Simulation summary

crystal & theory & closest atomic contact across the interface [Å] & interface dipole [eV] \\
\hline
hexagonal ZnO (0001)A grown on hexagonal BaTiSi₃O₉ (0001) & r2SCAN+rVV10 & 1.55 & 0.168 \\